{"formula": "Cu2GaAlSe4", "sg": "I-42m", "case": "(102) surface, ending in Cu2GaAlSe4 over Cu2GaAlSe4, from the bulk band edges", "xc": "HSE06", "VBM depth below vacuum [eV]": 5.67}
{"formula": "rhombohedral perovskite lanthanum aluminum oxide", "case": "fluorine–silicon defect pair (F_O–Si_Al)", "xc": "r2SCAN", "remark": "at or just beyond a band edge in HSE06", "(2+/0) charge transition level above the VBM [eV]": 4.89}
{"formula": "orthorhombic yttrium orthoferrite(001) surface", "case": "2 O termination above O", "xc": "r2SCAN+U", "sphere-integrated magnetic moment of the topmost iron atoms [Bohr magnetons]": 3.79}
{"formula": "alpha-aluminium oxide", "case": "carbon–chlorine defect pair (C_Al–Cl_O)", "xc": "HSE06", "remark": "C_Al–Cl_O(-4) can rearrange into a lower defect; C_Al–Cl_O(-4) has rearranged away from the named sites; C_Al–Cl_O(-4) may not be converged; C_Al–Cl_O can rearrange into a lower defect; the host may rearrange around C_Al(-3); the host may rearrange around Cl_O(-1)", "binding energy (C_Al (q = -3) + Cl_O (q = -1) → (C_Al–Cl_O) (q = -4), isolated defects minus complex) [eV]": 5.77}
{"formula": "double perovskite Sr2SmSbO6(10-1) surface", "case": "O termination above O and O, from the bulk band edges", "xc": "HSE06", "remark": "4f levels left out", "VBM depth below vacuum [eV]": 6.83}
{"formula": "Tb3ONSe2", "sg": "C2/m", "case": "Se on O's site", "xc": "DD-RSH-CAM", "remark": "4f levels left out", "(2+/0) charge transition level above the VBM [eV]": 1.32, "(2+/0) charge transition level below the CBM [eV]": 1.97}
{"formula": "orthorhombic Ba2AsSe3Br", "sg": "Pnma, no. 62", "case": "oxygen atom occupying a bromine lattice site", "xc": "r2SCAN+rVV10 with HSE06 band edges", "remark": "further charges may be stable", "emission linewidth at 300 K for electron capture by the 0 charge state [eV]": 0.46}
{"formula": "NaMn(CN)3", "sg": "R-3", "case": "(11-20) surface, ending in N (out of CN2) over C, N, CN (out of CN2), C, Na2Mn2, C and CN2, from the bulk band edges", "xc": "HSE06", "electron affinity [eV]": 4.47}
{"formula": "Sr2VN3", "sg": "C2/c", "case": "interstitial H", "xc": "r2SCAN with HSE06 band edges", "(1+/1−) charge transition level above the VBM [eV]": 2.05, "(1+/1−) charge transition level below the CBM [eV]": 0.49}
{"formula": "rhombohedral SnBi3(11-20) surface", "sg": "R-3m, no. 166", "case": "half a plane of SnBi termination above 2 Bi", "xc": "r2SCAN+rVV10", "work function φ [eV]": 4.25}
{"formula": "2H-WSe2", "sg": "P63/mmc", "case": "Re on W's site next to a vacancy of W", "xc": "HSE06", "remark": "the donor level of Re_W is probably too deep", "binding energy (Re_W (q = +1) + V_W (q = -1) → (Re_W–V_W) (q = 0), isolated defects minus complex) [eV]": 0.60, "binding energy (Re_W (q = +1) + V_W (q = -2) → (Re_W–V_W) (q = -1), isolated defects minus complex) [eV]": 1.03, "binding energy (Re_W (q = 0) + V_W (q = -2) → (Re_W–V_W) (q = -2), isolated defects minus complex) [eV]": 1.13}
{"formula": "cubic terbium antimonide (TbSb)", "sg": "Fm-3m, no. 225", "case": "(110)-oriented surface, half a plane of TbSb termination above TbSb", "xc": "r2SCAN+rVV10", "γ_surf [J/m2]": 1.13}